V_O (q = 0) (4-fold site) in indium titanate (Cmcm) (32-atom supercell, referenced to the pure elements) was studied in TM (remark: doubtful: it includes the strain energy of another functional's geometry), where its defect formation enthalpy ΔH_f equals 4.0 eV. Nb2RhAu2 (Immm) was studied in DFT (r2SCAN), where its a equals 2.862 Å, its lattice parameter b equals 4.042 Å and its c-axis lattice parameter equals 14.36 Å. Within DFT (LDA), the (100) surface of Cs3Ag2Cl3Br2 (I4/mmm) (10.2 Å film) (remark: doubtful: it includes the strain energy of another functional's geometry) is found to have a surface energy of 0.2 J/m2. Within DFT (r2SCAN), the (001) aluminum surface (P4_132) (10.4-Å-thick slab) is found to have a N(E) within ~0.2 eV of E_F of 0.399 states/eV per atom.